{"compound": "MgCuAs", "space_group": "P4/nmm", "system": "(001) face, 12.5 Å thick", "method": "GGA-PBEsol", "electronic DOS in a window of about ±0.2 eV centered on the Fermi energy [states/eV per atom]": 0.084}
{"compound": "HfSnSe4", "space_group": "C2/m", "system": "sheet, 2-layer slab", "method": "optB86b-vdW", "electronic DOS in a window of about ±0.2 eV centered on the Fermi energy [states/eV per atom]": 0.221}
{"compound": "RuNiGe2", "space_group": "P21", "system": "(100) surface, 9.5 Å film", "method": "GGA-PBEsol", "electronic DOS in a window of about ±0.2 eV centered on the Fermi energy [states/eV per atom]": 0.561}
{"compound": "ZrHfN2", "space_group": "P4/mmm", "system": "(110) surface, 9.0 Å film", "method": "BLYP", "electronic DOS in a window of about ±0.2 eV centered on the Fermi energy [states/eV per atom]": 0.437}
{"compound": "Li2AgSn2", "space_group": "I41/amd", "system": "(001) face, 9.9 Å thick", "method": "PBE+D3", "electronic DOS in a window of about ±0.2 eV centered on the Fermi energy [states/eV per atom]": 0.533}
{"compound": "TiVSi4", "space_group": "Amm2", "system": "(010) surface, 3.5 Å film", "method": "rVV10", "electronic DOS in a window of about ±0.2 eV centered on the Fermi energy [states/eV per atom]": 1.223}
{"compound": "NiSi", "space_group": "Pmmn", "method": "r2SCAN+rVV10", "electronic DOS in a window of about ±0.2 eV centered on the Fermi energy [states/eV per atom]": 0.258, "⟨vF⟩ [10⁵ m/s]": 6.053}
{"compound": "TiMo", "system": "(010) film, about 9 Å thick ({110} on the underlying cubic axes)", "method": "r²SCAN", "electronic DOS in a window of about ±0.2 eV centered on the Fermi energy [states/eV per atom]": 1.063}
{"compound": "Cu", "system": "(111) face, 4.1 Å thick", "method": "LDA", "electronic DOS in a window of about ±0.2 eV centered on the Fermi energy [states/eV per atom]": 0.347}
{"compound": "β-SrSi2", "space_group": "I41/amd", "system": "(110) surface, 7.8 Å film", "method": "GGA-PBEsol", "electronic DOS in a window of about ±0.2 eV centered on the Fermi energy [states/eV per atom]": 0.485}
{"compound": "CoNi2Al3", "space_group": "P4/mmm", "system": "(110) face, 6.0 Å thick", "method": "GGA-PBEsol", "electronic DOS in a window of about ±0.2 eV centered on the Fermi energy [states/eV per atom]": 0.628}
{"compound": "Ta2NbRu3", "space_group": "P4/mmm", "system": "(110) face, 4.3 Å thick", "method": "GGA-PBE", "electronic DOS in a window of about ±0.2 eV centered on the Fermi energy [states/eV per atom]": 1.203}
{"compound": "Ag2CuSn", "space_group": "Pm", "system": "(010) face, 11.5 Å thick", "method": "GGA-PBEsol", "electronic DOS in a window of about ±0.2 eV centered on the Fermi energy [states/eV per atom]": 0.334}
{"compound": "SnBi", "space_group": "I-4m2", "system": "(100) face, 9.3 Å thick", "method": "GGA-PBEsol", "electronic DOS in a window of about ±0.2 eV centered on the Fermi energy [states/eV per atom]": 0.487}
{"compound": "Hf3S4", "space_group": "C2/m", "system": "(001) face, 5.6 Å thick", "method": "GGA-PBEsol", "electronic DOS in a window of about ±0.2 eV centered on the Fermi energy [states/eV per atom]": 0.361}
{"compound": "ScCd3", "space_group": "P63/mmc", "system": "(0001) face, 7.4 Å thick", "method": "GGA-PBEsol", "remark": "doubtful", "electronic DOS in a window of about ±0.2 eV centered on the Fermi energy [states/eV per atom]": 0.580}
{"compound": "HfZrNbN3", "space_group": "I4mm", "system": "(110) face, 8.9 Å thick", "method": "r²SCAN", "electronic DOS in a window of about ±0.2 eV centered on the Fermi energy [states/eV per atom]": 0.320}
{"compound": "W6Mo", "space_group": "C2/m", "system": "(110) face, 13.0 Å thick", "method": "revPBE", "electronic DOS in a window of about ±0.2 eV centered on the Fermi energy [states/eV per atom]": 0.657}
{"compound": "BaCuInH6", "space_group": "F-43m", "system": "(110) face, 10.8 Å thick", "method": "GGA-PBEsol", "electronic DOS in a window of about ±0.2 eV centered on the Fermi energy [states/eV per atom]": 0.168}
{"compound": "NiCu", "space_group": "P-6m2", "system": "(11-20) face, 4.9 Å thick", "method": "optB88-vdW", "electronic DOS in a window of about ±0.2 eV centered on the Fermi energy [states/eV per atom]": 1.137}
{"compound": "Sn", "space_group": "Ia-3", "method": "optB86b-vdW", "electronic DOS in a window of about ±0.2 eV centered on the Fermi energy [states/eV per atom]": 0.292}
{"compound": "PtNiSi2", "space_group": "Pmc21", "system": "(110) face, 8.8 Å thick", "method": "LDA", "electronic DOS in a window of about ±0.2 eV centered on the Fermi energy [states/eV per atom]": 0.360}
{"compound": "W3Ge2Si4", "space_group": "C2/m", "method": "PBE+SOC", "electronic DOS in a window of about ±0.2 eV centered on the Fermi energy [states/eV per atom]": 0.116}
{"compound": "rock-salt HfC", "method": "LDA", "electronic DOS in a window of about ±0.2 eV centered on the Fermi energy [states/eV per atom]": 0.144}
{"compound": "Ag", "space_group": "Fm-3m", "system": "(001) surface, 10.1 Å film", "method": "SCC-DFTB (tight binding)", "electronic DOS in a window of about ±0.2 eV centered on the Fermi energy [states/eV per atom]": 0.317}
{"compound": "gamma''-FeN", "method": "RPBE", "electronic DOS in a window of about ±0.2 eV centered on the Fermi energy [states/eV per atom]": 0.590, "⟨vF⟩ [10⁵ m/s]": 4.000}
{"compound": "SbP", "space_group": "Aem2", "system": "sheet, 3-layer slab", "method": "LDA", "remark": "doubtful", "electronic DOS in a window of about ±0.2 eV centered on the Fermi energy [states/eV per atom]": 0.107}
{"compound": "HfTiRuCu", "space_group": "P4mm", "system": "(110) surface, 4.4 Å film", "method": "GGA-PBE", "electronic DOS in a window of about ±0.2 eV centered on the Fermi energy [states/eV per atom]": 0.817}
{"compound": "RhPtAl2", "space_group": "P4/mmm", "system": "(110) face, 11.0 Å thick", "method": "LDA", "electronic DOS in a window of about ±0.2 eV centered on the Fermi energy [states/eV per atom]": 0.348}
{"compound": "LiTiO2", "space_group": "I41/amd", "system": "(100) face, 10.2 Å thick", "method": "GGA-PBEsol", "electronic DOS in a window of about ±0.2 eV centered on the Fermi energy [states/eV per atom]": 0.375}
{"compound": "CoCu3", "space_group": "Pm-3m", "system": "(111) surface, 6.1 Å film", "method": "GGA-PBEsol", "electronic DOS in a window of about ±0.2 eV centered on the Fermi energy [states/eV per atom]": 1.121, "spin polarization near the Fermi level [%]": -75.02, "maximum local spin moment [μB]": 1.374}
{"compound": "Heusler VMn2Al", "system": "(110) face, 6.1 Å thick", "method": "r²SCAN", "remark": "doubtful", "electronic DOS in a window of about ±0.2 eV centered on the Fermi energy [states/eV per atom]": 0.542, "spin polarization near the Fermi level [%]": -13.05, "maximum local spin moment [μB]": 3.205}